Calculated properties

r²SCAN predicts that Nb2Fe3Ni [P63/mmc] has an unscreened Drude plasma frequency ħω_p of 2.02 eV, a minimum Drude plasma frequency over polarization directions of 1.26 eV, a lowest bulk plasmon energy of 9.57 eV, a −ε′/ε″ (633 nm) of 0.16, a percentage of solar radiation absorbed by an opaque slab of 34 % and a visible transmittance T_vis at a film thickness of 10 nm of 13 %. r²SCAN predicts that EuPdIn [P-62m] has a Eu 5d orbital occupancy per atom of 1.6, a centre of gravity of the occupied Eu 5d states with respect to the Fermi energy of -2.56 eV, a Eu 4f orbital occupancy per atom of 6.8, a centre of gravity of the occupied Eu 4f states with respect to the Fermi energy of -0.36 eV, a Pd 4d orbital occupancy per atom of 9.3 and a centre of gravity of the occupied Pd 4d states with respect to the Fermi energy of -3.06 eV. r2SCAN+U shifted to the HSE06 gap gives ZnMnGe₂O₆ [C2/c] a n(589 nm) at 18° from the a axis of 1.83, a refractive index along the b axis at 589 nm of 1.84 and a principal refractive index at 589 nm (axis inclined 38° to c) of 1.86. r²SCAN predicts that GdIr₃B₂ [P6/mmm] has an unscreened Drude plasma frequency ħω_p of 3.98 eV, a minimum Drude plasma frequency over polarization directions of 3.78 eV, a lowest bulk plasmon energy of 19.31 eV, a percentage of solar radiation absorbed by an opaque slab of 51 %, a visible transmittance T_vis at a film thickness of 10 nm of 25 % and a spectral width of the indefinite-permittivity range of 0.00 eV.